coesite (silicon dioxide) (C2/c, #15); HSE06; electronic part of the relative permittivity (ε_el): 2.49; refractive index: 1.58; birefringence magnitude: 0.004; reflectivity below the band gap: 0.050; electronic polarizability: 2.72 Å³ per formula unit; vs lab value: refractive index 1.52 (moganite, at 589 nm, mean index), size of the birefringence 0.01 (coesite, single crystal, at 589 nm); SiO2 (amorphous): electronic permittivity 2.13
CoFeAlO₄ (P4₁22, #91); HSE06; electronic part of the relative permittivity (ε_el): 4.21; refractive index: 2.05; birefringence magnitude: 0.006; reflectivity below the band gap: 0.119; electronic polarizability: 8.75 Å³ per formula unit